Simulation summary

Within DFT-HSE06, BiCuMo₂O₈ (bismuth copper molybdenum oxide) [#1] is found to have a theoretical band gap of 1.8 eV.
Within DFT-r2SCAN, the Mg-Pd-Al compound Mg₂Pd₂Al₃ [#12] is found to have a reflectance (450 nm) of 59 %, a reflectance (550 nm) of 61 %, a reflectance (633 nm) of 61 % and a reflectance (650 nm) of 60 %.
Pd8Au2Ge [C2/m] was studied in DFT-r2SCAN, where its mean Bader basin volume (Pd) equals 15.2 Å³, its mean Bader basin volume (Au) equals 17.5 Å³ and its mean Bader basin volume (Ge) equals 12.5 Å³.
Sc₂Ti₄Ni₃N₃ (scandium titanium nickel nitride) [#15] was studied in DFT-r2SCAN, where its states at the Fermi level per eV per atom of its element (Sc 3d) equals 0.53, its states at the Fermi level per eV per atom of its element (Ti 3d) equals 0.72, its states at the Fermi level per eV per atom of its element (Ni 3d) equals 0.63 and its states at the Fermi level per eV per atom of its element (N 2p) equals 0.078.
Within r²SCAN+rVV10, Ba2CeMnS5 [Cmc21] is found to have a volume of 26 Å³/atom.
yttrium monoaluminate [#63] was studied in DFT-r2SCAN, where its elastic constant (C11) equals 177 GPa, its elastic constant (C12) equals 57.3 GPa, its elastic constant (C13) equals 124 GPa, its elastic constant (C22) equals 175 GPa, its elastic constant (C23) equals 123 GPa and its elastic constant (C33) equals 241 GPa.
Y6Mg23Se [Fm-3m] was studied in DFT-r2SCAN, where its formation energy equals -0.2 eV/atom.
RbMn₂PuCl₈ (rubidium manganese plutonium chloride) [#155] was studied in r²SCAN+U+rVV10, where its hole mass (in the ab plane) equals 45 m_e.
Within r²SCAN+rVV10, Cu₂HfCl₆ (copper hafnium chloride) [#15] is found to have a quadrupole coupling size (Hf) of 710 MHz and a highest NQR line (Hf) of 151 MHz.
Sc3InAl2 [P4/mmm] was studied in DFT-r2SCAN, where its resistivity times mean free path along worst axis equals 58.7 ×10⁻¹⁶ Ω m².
the Hf-Co-Pt-In compound HfCoPtIn [#216] was studied in DFT-r2SCAN, where its sizes of spin moments (with spin-orbit coupling, Co) equals 1.74 μB.
Pd₄La₂GeP₃ [#99] was studied in DFT-r2SCAN, where its nearest neighbours (P–P) equals 2.27 Å, its nearest neighbours (Ge–P) equals 2.38 Å, its nearest neighbours (Pd–P) equals 2.48 Å and its nearest neighbours (La–P) equals 3.19 Å.